DFT results

RbKAgCl₃ (#11) / r2SCAN+rVV10 shifted to the HSE06 gap / zero-frequency electronic refractive index: 1.63 / optical dielectric constant: 2.65 / real part of the complex refractive index at 589 nm: 1.65 / double refraction at long wavelengths: 0.017 / birefringence at 589 nm: 0.020 / Abbe number: 37
InZrTaO₆ (#163) / r2SCAN shifted to the HSE06 gap / zero-frequency electronic refractive index: 2.08 / optical dielectric constant: 4.33 / real part of the complex refractive index at 589 nm: 2.13 / double refraction at long wavelengths: 0.142 / birefringence at 589 nm: 0.151 / Abbe number: 33
MgNpO₄ (#65) / r2SCAN shifted to the HSE06 gap / zero-frequency electronic refractive index: 2.12 / optical dielectric constant: 4.48 / real part of the complex refractive index at 589 nm: 2.18 / double refraction at long wavelengths: 0.336 / birefringence at 589 nm: 0.385 / Abbe number: 23
Rb2CuTaSe4 (Fddd) / r2SCAN+rVV10 shifted to the HSE06 gap / zero-frequency electronic refractive index: 2.24 / optical dielectric constant: 5.01 / real part of the complex refractive index at 589 nm: 2.40 / double refraction at long wavelengths: 0.178 / birefringence at 589 nm: 0.232 / Abbe number: 9.3
SrFeCr₂O₈ (#12) / r2SCAN+U shifted to the HSE06 gap / zero-frequency electronic refractive index: 2.27 / optical dielectric constant: 5.16 / real part of the complex refractive index at 589 nm: 1.77 / double refraction at long wavelengths: 0.234 / birefringence at 589 nm: 0.801 / threshold energy for direct absorption of 1 per micrometer: 1.47 eV
Zn₂Mn(AsO₄)₂ (#2) / r2SCAN+U shifted to the HSE06 gap / zero-frequency electronic refractive index: 1.81 / optical dielectric constant: 3.27 / real part of the complex refractive index at 589 nm: 1.84 / double refraction at long wavelengths: 0.042 / birefringence at 589 nm: 0.045 / Abbe number: 38
Ca3Cu2Br8 (C2/m) / r2SCAN+rVV10 shifted to the HSE06 gap / zero-frequency electronic refractive index: 1.83 / optical dielectric constant: 3.35 / real part of the complex refractive index at 589 nm: 1.87 / double refraction at long wavelengths: 0.039 / birefringence at 589 nm: 0.039 / Abbe number: 30
Rb₂NaAsCl₆ (#87) / r2SCAN+rVV10 shifted to the HSE06 gap / zero-frequency electronic refractive index: 1.87 / optical dielectric constant: 3.51 / real part of the complex refractive index at 589 nm: 1.94 / double refraction at long wavelengths: 0.006 / birefringence at 589 nm: 0.008 / Abbe number: 19
CaMgGe₂O₆ (#15) / r2SCAN shifted to the HSE06 gap / zero-frequency electronic refractive index: 1.75 / optical dielectric constant: 3.05 / real part of the complex refractive index at 589 nm: 1.77 / double refraction at long wavelengths: 0.029 / birefringence at 589 nm: 0.029 / Abbe number: 48
Cs2PoI6 (Fm-3m) / r2SCAN shifted to the HSE06 gap + SOC / zero-frequency electronic refractive index: 2.49 / optical dielectric constant: 6.21 / real part of the complex refractive index at 589 nm: 3.32 / threshold energy for direct absorption of 1 per micrometer: 1.63 eV / calculated absorption onset relative to the band gap: 0.07 eV / threshold energy for direct absorption of 10 per micrometer: 1.91 eV
LaHPo (#187) / r2SCAN shifted to the HSE06 gap + SOC / zero-frequency electronic refractive index: 3.05 / optical dielectric constant: 9.33 / real part of the complex refractive index at 589 nm: 3.74 / double refraction at long wavelengths: 0.196 / birefringence at 589 nm: 0.201 / threshold energy for direct absorption of 1 per micrometer: 2.06 eV
Be3P2 (P42/nmc) / r2SCAN shifted to the HSE06 gap / zero-frequency electronic refractive index: 3.01 / optical dielectric constant: 9.03 / real part of the complex refractive index at 589 nm: 3.29 / double refraction at long wavelengths: 0.020 / birefringence at 589 nm: 0.048 / threshold energy for direct absorption of 1 per micrometer: 2.57 eV